rutile SnO2 in #136, Y substitutional on Sn (Y_{Sn}), charge 0, spin 1/2, about Cs symmetry, nucleus: Y with 6 O at 2.13 to 2.38 Å, part of the defect, 2.38 Å from the atom with the most spin by DD-PBE0 on HSE06 geometries → net spin on the atom (in its Voronoi cell) -0.005 electrons
clean Si(001)-2×1, band of the wag of GeH2 bonded to two Ge (one mode per cell) at the reacting site after the step Ge2H6(g) → Ge2H5* + H* (at the two atoms of one dimer (bare Si and bare Ge)), 2.4 nm² cell by GGA-PBEsol (remark: not checked against measurements; the product may have lower forms) → infrared intensity (per cell, field normal to the surface) 4.0 km/mol
(101) face of α-cristobalite (SiO2) bearing 4.9 single silanols (≡Si–OH) per square nanometre, reaction O-Ta(NMe2)4* → O-Ta(NMe2)2(NMeCH2)* + HNMe2 (hydrogen transfer between ligands; following O-H* + Ta(NMe2)5 → O-Ta(NMe2)4* + HNMe2; the grafted Ta is bonded to one O of the surface), 1.63 nm² surface cell by transition-state theory on r2SCAN+rVV10 (remark: not checked against measurements; a lower path may exist) → log10 of the rate constant of crossing the barrier in s⁻¹ (100 °C) -6.9, log10 of the rate constant of crossing the barrier in s⁻¹ (200 °C) -2.7, log10 of the rate constant of crossing the barrier in s⁻¹ (300 °C) 0.0, log10 of the rate constant of crossing the barrier in s⁻¹ (400 °C) 2.0
CoSi2 in #225, vacancy-mediated Ni diffusion, starting from Ni_Si + V_Si, lowest-energy pair with Ni moved to the Co site by optB86b-vdW on r2SCAN geometries (remark: not checked against measurements; the host rearranges differently round the pair and the lone vacancy) → solute-vacancy binding energy (positive if they attract) 0.29 eV
Th diffusion along the Σ5(310)[001] STGB in fcc Ir by RPBE (remark: the same calculation in r2SCAN missed its lab check) → activation energy including any defect formation (along [001]) 3.77 eV, activation energy including any defect formation (along [1-30]) 3.55 eV, activation energy in the easiest direction minus the bulk's 0.69 eV, activation energy in the easiest direction minus the bulk's, plus the segregation energy -2.92 eV
the aqueous oxidation of the Si-H bond of Si(SiH3)2(OH)-H (a cluster model of silicon) by peracetic acid with HF, 3 further explicit waters, etchant at 1 mol/L, its parts already together, multistep oxidation by ωB97M-V/SMD//B3LYP-D4 (remark: this method missed its lab check) → Gibbs energy barrier at 25 °C (largest rise from the reactants or any minimum reached first) 107.7 kJ/mol, log10 of the Eyring rate per bond in s⁻¹ (25 °C, 1 mol/L of preassociated etchant) -6.1
α-Al2O3, La-Ga pair (La_{Al}–Ga_{Al}), charge +1, spin 1/2, about C1 symmetry, nucleus: Ga with 5 O at 1.82 to 2.12 Å, part of the defect, 2.36 Å from the atom with the most spin by DD-PBE0 on HSE06 geometries (remark: the isotropic part lacks core polarization) → isotropic ⁶⁹Ga hyperfine coupling a -58.9 MHz, axial ⁶⁹Ga hyperfine coupling b (A∥ = a + 2b) -2.27 MHz
In-Ga-Zn oxide (amorphous, 3:1:1 metal atomic ratio), nearest metal to an H on metal at interstitial H (charge -1) by LAK ΔSCF on r2SCAN geometries (remark: not checked against measurements; a learned potential made the glass; without the cell's charged background, about 0.2 eV higher per unit of positive charge; some sites include a lasting rearrangement of the glass; most sites probably have a lower form) → core-level Zn 2p binding-energy shift (relative to its element's mean in the defect-free film, mean over 11 sites where that is Zn) 0.07 eV, core-level Zn 2p binding-energy shift (relative to its element's mean in the defect-free film, lowest of 11 sites where that is Zn) -0.21 eV, core-level Zn 2p binding-energy shift (relative to its element's mean in the defect-free film, highest of 11 sites where that is Zn) 0.41 eV, core-level Zn 2p binding-energy shift (relative to its element's mean in the defect-free film, mean over the 7 sites where it's bonded to 3 O and 1 H) -0.01 eV, core-level Zn 2p binding-energy shift (relative to its element's mean in the defect-free film, mean over the 4 sites where it's bonded to 4 O and 1 H) 0.22 eV
t-ZrO2 (101) slab in vacuum (P42/nmc, 6 cation layers), planes indexed in a 3.6 × 3.6 × 5.2 Å lattice, bare surfaces, 1 calcium replacing zirconium and 1 oxygen vacancy per 45 Å² cell, dopants in the middle of the film by one-shot HSE06 on r2SCAN+rVV10 orbitals and geometries (remark: not checked against measurements; the doped film is only metastable; the k-mesh can miss a band edge) → ionisation energy (face with the higher vacuum level) 7.89 eV, ionisation energy (face with the lower vacuum level) 7.61 eV, electron affinity (face with the higher vacuum level) 2.43 eV, electron affinity (face with the lower vacuum level) 2.14 eV, theoretical band gap (counting any surface states) 5.5 eV
TS1 (aqueous In–O cleavage by HF2⁻, InCl2(H2O)-OIn(OH)2(H2O) cluster model of In2O3), 3 further explicit waters, etchant at 1 mol/L, a path on which the metal first binds the new group; at this point: In-F forms by ωB97M-V/SMD//B3LYP-D4 → In-O Wiberg bond order (bond to the leaving group) 0.37, intrinsic atomic orbital charge on the central In 1.32 e, intrinsic atomic orbital charge on the leaving O -0.91 e, In-F Wiberg bond order (forming bond) 0.07
HfO2 in #29, H-La pair (H_{i}–La_{Hf}), charge +1, spin 1/2, about C1 symmetry, nucleus: La with 8 O at 2.25 to 2.91 Å and 1 H at 2.87 Å, part of the defect, 2.3 Å from the atom with the most spin by HSE (remark: a lower, rearranged state exists; the electron may be partly the host's own) → net spin on the atom (in its Voronoi cell) 0.033 electrons, net s spin on the atom (in its PAW sphere) 0.004 electrons, net p spin on the atom (in its PAW sphere) 0.020 electrons, net d spin on the atom (in its PAW sphere) 0.007 electrons, net f spin on the atom (in its PAW sphere) 0.005 electrons
ordered AlSb0.5As0.5 in #115, vanadium substitutional on Al, chemically ordered alloy by DD-RSH-CAM (remark: this method missed its lab check on levels) → emission width at 300 K (hole capture at charge -1) 0.27 eV
bare (110)-oriented RuO2 surface, ordered monolayer of the thiol C8H18S (R-SH → RS* + H*, R = octyl, H* on a surface anion) by BEEF-vdW on rev-vdW-DF2 geometries (remark: not checked against measurements; r2SCAN+rVV10's magnetism here may be an artefact; a small difference, which magnifies errors; at one density or more, a packing that reacted further is lower, so the layer may not last; at one density or more, without spin, though the layer may be magnetic) → reaction energy per added molecule (on going from 3.40 to 5.10 per nm², negative if favourable) -1.6 eV
a-InGaZnO4 cooled at a rate of 3 × 10¹² K/s, In atom (bonded to 5 O; 2.97 Å from the defect) at an O vacancy with one H 3.7 Å away (charge -1; as H on metal; the missing O was bonded to 1 In, 1 Ga and 2 Zn; the metals nearest to the vacant site are Ga at 1.2 Å, Ga at 1.7 Å, Ga at 2.8 Å, Zn at 3.0 Å and In at 3.3 Å) by r²SCAN (remark: not checked against measurements; a learned potential made the glass; it may ionize in a larger cell; metals trap two of the electrons, and in HSE06 such forms are almost never as stable as charge +1; without the cell's charged background, about 0.2 eV higher per unit of positive charge; with the core hole its sign may differ) → initial-state In 1s binding-energy shift (relative to its element's mean in the defect-free film) -0.14 eV, initial-state In 1s binding-energy shift (relative to the same atom without the defect) 0.09 eV
4H-SiC in P63mc, vanadium (V, which isn't a vacancy) on Si's site next to interstitial H, 4H polytype, charge -1, nearly C3v symmetry, local vibrational mode: the 2nd highest of 3 by HSE06 at r2SCAN's lattice → harmonic wavenumber 1248 cm-1
polar orthorhombic (Pca21) HfO2 with Gd on 12.5% of the cation sites and F on 6.25% of the anion sites, stress-free, one quasi-random Hf28Gd4O60F4 cell by HSE (remark: not checked against measurements) → mean optical permittivity 4.25
In-Ga-Zn oxide (amorphous, 1:2:1 metal atomic ratio), O atom (bonded to 2 In, 1 Ga and 1 Zn; 2.93 Å from the defect) at interstitial H (charge +1; as a hydroxyl; nearest metals Ga at 2.5 Å, In at 2.7 Å, In at 3.0 Å, Zn at 3.0 Å and Ga at 3.1 Å) by HSE06 on r2SCAN geometries (remark: such values missed their lab check; a learned potential made the glass) → quadrupole coupling C_Q of ¹⁷O -2.19 MHz
CH3OH* → CH2OH* + H* on θ-CuAl2(101) (Al/Cu-terminated) by RPBE//rev-vdW-DF2 (remark: not checked against measurements) → reaction energy (each species adsorbed separately) 0.51 eV
WC in #187, Sb substitutional on W (Sb_{W}), chemical-potential range limited by precipitation of the pure elements or by vacancies forming spontaneously, without other compounds as competing phases by PBEsol on r2SCAN geometries (remark: not checked against measurements) → solution energy (W-rich, Sb from bulk Sb) 6.19 eV, solution energy (C-rich, Sb from bulk Sb) 5.70 eV
amorphous indium zinc oxide with an atomic In:Zn ratio of 2:1, Zn atom (bonded to 4 O; 2.28 Å from the defect) at an O vacancy with one H 2.7 Å away (charge -1; as H on metal; the missing O was bonded to 3 In and 1 Zn; the metals nearest to the vacant site are In at 1.5 Å, In at 2.1 Å, Zn at 2.2 Å, In at 2.4 Å and In at 3.7 Å) by LAK on r2SCAN geometries (remark: such values missed their lab check; a learned potential made the glass; it may ionize in a larger cell; metals trap two of the electrons, and in HSE06 such forms are almost never as stable as charge +1; the sign means little, as η is near 1) → quadrupole coupling C_Q of ⁶⁷Zn 14.0 MHz
CuAu-type In0.5Ga0.5As, vacancy-Te pair (V_{Ga}–Te_{As}), In and Ga in alternate (001) planes (the real alloy is mostly random), charge -2, atom: In with 3 As at 2.62 to 2.63 Å and 1 Te at 2.80 Å, 2.8 Å from the defect by r²SCAN → Bader charge of In (ground state) 0.69 e, change in the Bader charge of In (from the perfect crystal) -0.02 e
aqueous cleavage of the Si-O bond of Si(C6H5)(OH)2-OSiH3 (a cluster model of a low-k film or a silane's monolayer) by water (helped by H3PO4), 3 extra explicit H2O, [etchant] = 1 M, associative pathway by ωB97M-V/SMD//B3LYP-D4 (remark: this method missed its lab check; in ωB97M-V/SMD it lies below a neighboring minimum, so is no barrier from that side) → Gibbs energy of the second transition state relative to the separated reactants (2 H transfers, 25 °C) 85.9 kJ/mol, Gibbs energy of the third transition state relative to the separated reactants (Si-O breaks and H transfer, 25 °C) 83.8 kJ/mol
ordered Mg0.5Zn0.5Se in #115, Li substitutional on Mg (Li_{Mg}), chemically ordered alloy by DD-RSH-CAM (remark: this method missed its lab check) → highest stable charge 1 e, lowest stable charge -1 e
GaN with dual cation substitution by Ca (8.33%) and Zr (8.33%) in the layered-hexagonal (h-BN-type) phase, layers held planar, +2% biaxial strain relative to the wurtzite phase's (0001) plane, one Ga40Ca4Zr4N48 SQS cell by DFT-LDA (remark: not checked against measurements) → energy relative to the wurtzite film 331.8 meV per formula unit